Calculated properties

FeCoF₆ [P1̄, No. 2] by r²SCAN+U => K/G 0.96, P-wave velocity VP 4.18 km/s, transverse sound velocity 2.76 km/s, Debye velocity 3.02 km/s, Debye temperature 389 K, minimum lattice contribution to the thermal conductivity 1.0 W/(m·K)
Mo₂VNb₂ [R3̄m, No. 166] by r2SCAN => g(EF) 0.71 per eV per atom
Ni₄Zr₂ScGe₂Si₂ [Immm, No. 71] by r2SCAN => real part of the relative permittivity at 633 nm 6.7, imaginary part of the dielectric function at 633 nm 20
Ni₃Fe [R3̄m, No. 166] by r2SCAN => ΔHf -0.01 eV per atom